Calculated properties

dissociation of adsorbed SiCl2CH3 into SiClCH3* and Cl* on Si-terminated t-MoSi2(112) (tetragonal)
functional: rev-vdW-DF2
remark: this method missed its lab check; no saddle, as the path falls straight to the products
top of the proposed energy profile, referenced to the adsorbed reactant: 0.37 eV

elementary step CHCCHCHC* + * → CCHCHC* + CH* on Ir(111)
functional: r2SCAN+rVV10//rev-vdW-DF2
remark: the same calculation in rev-vdW-DF2 missed its lab check; no saddle, as the path falls straight to the products
top of the proposed energy profile, referenced to the adsorbed reactant: 0.95 eV

the reaction SiHF3* → SiF3* + H* on Mo(110)
functional: optB88-vdW//rev-vdW-DF2
remark: the same calculation in rev-vdW-DF2 missed its lab check; it probably has a faster way to split; no saddle, as the path falls straight to the products
top of the proposed energy profile, referenced to the adsorbed reactant: 0.00 eV
E_max of the proposed path vs. gas-phase reactant: -0.29 eV

Co(CO)4* dissociation into Co(CO)3* and CO* on the Al/Co-terminated CoAl(110) surface
functional: rev-vdW-DF2
remark: this method missed its lab check; it probably has a faster way to split; no saddle, as the path falls straight to the products
top of the proposed energy profile, referenced to the adsorbed reactant: 0.10 eV
E_max of the proposed path vs. gas-phase reactant: -3.80 eV

reaction Ni(CO)4* → Ni(CO)3* + CO* on Al/Ni-terminated NiAl(110) precovered with 2.1 C2H5 per nm², surface cell area 0.94 nm²
functional: RPBE//rev-vdW-DF2
remark: an adsorbed state may be short-lived; no saddle was found on the path; the top lies below the separated reactants or products
top of the proposed energy profile, referenced to the adsorbed reactant: -0.01 eV

the reaction Ta(NH2)Br5* → Ta(NH2)Br4* + Br* on N-terminated ε-TaN(10-11)
functional: RPBE//rev-vdW-DF2
remark: no saddle, as the path falls straight to the products; a reactant or product has no intact minimum; further bonds break past the saddle
top of the proposed energy profile, referenced to the adsorbed reactant: 0.02 eV

reaction Al(CH3CH(CH2)CH3)2(acac)* → Al(CH3CH(CH2)CH3)2* + acac* on Al-terminated RuAl(100), acac: acetylacetonate
functional: RPBE//rev-vdW-DF2
remark: a lower path, on which other bonds change too, may exist; a much lower path may exist; no saddle, and the path may rise further
top of the proposed energy profile, referenced to the adsorbed reactant: 2.24 eV
E_max of the proposed path vs. gas-phase reactant: 1.55 eV

dissociation of adsorbed cyclo[C(CH2CH3)(SiH3)CHCHCHCH] into cyclo[C(CH2CH3)(SiH2)CHCHCHCH]* and H* on Ni/Si-terminated NiSi(111)
functional: rev-vdW-DF2
remark: this method missed its lab check; no saddle, as the path falls straight to the products
top of the proposed energy profile, referenced to the adsorbed reactant: 0.22 eV
E_max of the proposed path vs. gas-phase reactant: -1.53 eV

the reaction CI* → C* + I* on Ru(0001)
functional: r2SCAN+rVV10//rev-vdW-DF2
remark: the same calculation in rev-vdW-DF2 missed its lab check; no saddle was found on the path
top of the proposed energy profile, referenced to the adsorbed reactant: 0.00 eV

Al(CH3)3* dissociation into Al(CH3)2* and CH3* on the Al/Ir-terminated IrAl(110) surface
functional: r2SCAN+rVV10//rev-vdW-DF2
remark: the same calculation in rev-vdW-DF2 missed its lab check; a bond is so stretched that an adsorbate may be little more than its pieces; the path may not begin at the reactant's pose; no saddle was found on the path
top of the proposed energy profile, referenced to the adsorbed reactant: 0.00 eV

SiClI2* → SiI2* + Cl* on the Si/Ti-terminated C54-TiSi2(131) surface (lattice parameters a < b < c)
functional: optB88-vdW//rev-vdW-DF2
remark: the same calculation in rev-vdW-DF2 missed its lab check; no saddle, and the path may rise further
top of the proposed energy profile, referenced to the adsorbed reactant: 0.06 eV

W(C2H5)F4* dissociation to W(C2H5)F3* + F* at the (110) surface of tungsten
functional: RPBE//rev-vdW-DF2
remark: no saddle, as the path falls straight to the products
top of the proposed energy profile, referenced to the adsorbed reactant: 0.11 eV

the reaction Al(CH3CH(CH2)CH3)(CH3O)* → Al(CH3O)* + CH3CH(CH2)CH3* on Al-terminated Al3Ta(110)
functional: r2SCAN+rVV10//rev-vdW-DF2
remark: the same calculation in rev-vdW-DF2 missed its lab check; no saddle, and the path may rise further
top of the proposed energy profile, referenced to the adsorbed reactant: 1.18 eV